DFT results

| crystal | symmetry | functional | reflectance (450 nm) [%] | reflectance (550 nm) [%] | reflectance (633 nm) [%] | reflectance (650 nm) [%] |
|---|---|---|---|---|---|---|
| Ti2Pt8Ge | Immm | DFT-r2SCAN | 60 | 61 | 57 | 57 |
| Sr2Pd4Ga3Si | P-4m2 | DFT-r2SCAN | 54 | 70 | 73 | 73 |
| Sc6PTe3S2 | C2/m | DFT-r2SCAN | 25 | 35 | 42 | 41 |
| LaPtGe3 | P2/m | DFT-r2SCAN | 47 | 50 | 50 | 51 |
| NiPtSn2 | P-3m1 | DFT-r2SCAN | 54 | 52 | 57 | 57 |
| Y3NiPt2 | P21/m | DFT-r2SCAN | 49 | 52 | 54 | 55 |
| Zr6Ge2B | P-62m | DFT-r2SCAN | 36 | 53 | 60 | 60 |
| Sc2SbP | R-3m | DFT-r2SCAN | 45 | 40 | 37 | 37 |
| HfTaRu2 | Fm-3m | DFT-r2SCAN | 52 | 49 | 44 | 43 |
| YbNiIr | Imma | DFT-r2SCAN | 51 | 59 | 66 | 67 |
| CoNi3Si8 | Pm-3m | DFT-r2SCAN | 48 | 40 | 35 | 35 |
| VMo2Cr | P4/mmm | DFT-r2SCAN | 58 | 63 | 63 | 62 |
| ScHf2Zr3N6 | C2/m | DFT-r2SCAN | 71 | 89 | 92 | 92 |
| Ti8Sn2C3N3 | P-3m1 | DFT-r2SCAN | 49 | 53 | 62 | 60 |
| Ag3Al4 | I4mm | DFT-r2SCAN | 78 | 79 | 78 | 78 |
| RhAu4Zn5 | P4/mmm | DFT-r2SCAN | 64 | 67 | 77 | 79 |